Simulation summary

When Sn2TiSr2BaO9 (space group #156) is calculated with GGA-PBEsol, the Voigt–Reuss–Hill shear modulus is 97.05 GPa, the polycrystalline Young's modulus (Hill) is 243.2 GPa, the highest Gamma-point phonon wavenumber of the calculated cell is 791.8 cm-1, the Poisson's ratio from the Hill-averaged bulk and shear moduli is 0.253, the polycrystalline P-wave velocity is 6.828 km/s and the polycrystalline transverse sound velocity is 3.928 km/s.

We ran MACE-MPA-0 (machine-learned potential) on InZnPtTi (space group #216) and found that its Voigt–Reuss–Hill shear modulus is 24.06 GPa, its polycrystalline Young's modulus (Hill) is 68.26 GPa, its C11 is 142.1 GPa, its C12 is 138.8 GPa, its C44 is 72.37 GPa and its Poisson's ratio from the Hill-averaged bulk and shear moduli is 0.419.

We ran MACE-MPA-0+D3(BJ) (machine-learned potential) on Ga2Hg2O5 (space group #160) and found that its Voigt–Reuss–Hill shear modulus is 25.52 GPa, its polycrystalline Young's modulus (Hill) is 71.85 GPa, its C11 is 159.3 GPa, its C12 is 116.0 GPa, its C13 is 88.04 GPa and its C33 is 282.8 GPa.

We ran SevenNet-l3i5 (machine-learned potential) on InAgTi5Zr (space group #25) and found that its Voigt–Reuss–Hill shear modulus is 21.42 GPa, its polycrystalline Young's modulus (Hill) is 60.30 GPa, its highest Gamma-point phonon wavenumber of the calculated cell is 207.0 cm-1, its enthalpy of mixing ΔH_mix from the Pm-3 end members Zr6AgIn and Ti6AgIn is 16.82 meV per atom, its Poisson's ratio from the Hill-averaged bulk and shear moduli is 0.407 and its polycrystalline P-wave velocity is 4.681 km/s.

We ran PET-OMat-S (machine-learned potential) on YNi3Ga2 (space group Cmmm) and found that its Voigt–Reuss–Hill shear modulus is 61.81 GPa, its polycrystalline Young's modulus (Hill) is 159.0 GPa, its Poisson's ratio from the Hill-averaged bulk and shear moduli is 0.286, its polycrystalline P-wave velocity is 5.239 km/s, its polycrystalline transverse sound velocity is 2.868 km/s and its Debye temperature from elastic wave velocities is 386.9 K.

When NaRbBr2 (space group #166) is calculated with BEEF-vdW, the Voigt–Reuss–Hill shear modulus is 8.11 GPa, the polycrystalline Young's modulus (Hill) is 20.62 GPa, the C11 is 23.57 GPa, the C12 is 10.20 GPa and the C13 is 10.62 GPa.

When ZrGd3O (space group #115) is calculated with r²SCAN, the Voigt–Reuss–Hill shear modulus is 37.60 GPa, the polycrystalline Young's modulus (Hill) is 94.03 GPa, the C11 is 89.48 GPa, the C12 is 46.53 GPa, the C13 is 48.46 GPa and the C33 is 100.2 GPa.

When GaBa2O3Cl (space group #129) is calculated with MACE-MPA-0 (machine-learned potential), the Voigt–Reuss–Hill shear modulus is 35.37 GPa, the polycrystalline Young's modulus (Hill) is 89.37 GPa, the C11 is 108.3 GPa, the C12 is 68.56 GPa, the C13 is 35.96 GPa and the C33 is 84.44 GPa.

When Rb6OPo2 (space group #164) is calculated with GGA-PBEsol, the Voigt–Reuss–Hill shear modulus is 8.56 GPa, the polycrystalline Young's modulus (Hill) is 21.45 GPa, the C11 is 28.04 GPa, the C12 is 7.38 GPa and the C13 is 8.91 GPa.

When Hf2S4Br3Cl (space group #1) is calculated with PET-MAD-S 1.6+D3(BJ) (machine-learned potential), the Voigt–Reuss–Hill shear modulus is 14.87 GPa, the polycrystalline Young's modulus (Hill) is 36.68 GPa, the highest Gamma-point phonon wavenumber of the calculated cell is 535.8 cm-1, the enthalpy of mixing ΔH_mix from the P-1 end members HfS2Br2 and HfS2Cl2 is 1.502 meV per atom and the Poisson's ratio from the Hill-averaged bulk and shear moduli is 0.233.

When Bi2CaBa4O2 (space group #123) is calculated with GGA-PBEsol, the Voigt–Reuss–Hill shear modulus is 19.71 GPa, the polycrystalline Young's modulus (Hill) is 50.94 GPa, the C11 is 58.98 GPa, the C12 is 37.93 GPa, the C13 is 24.26 GPa and the C33 is 77.22 GPa.

We ran PET-OMAD-S (machine-learned potential) on MgPt6Zn (space group Fm-3m) and found that its Voigt–Reuss–Hill shear modulus is 77.07 GPa, its polycrystalline Young's modulus (Hill) is 205.5 GPa, its C11 is 272.1 GPa, its C12 is 171.7 GPa, its C44 is 102.7 GPa and its Poisson's ratio from the Hill-averaged bulk and shear moduli is 0.333.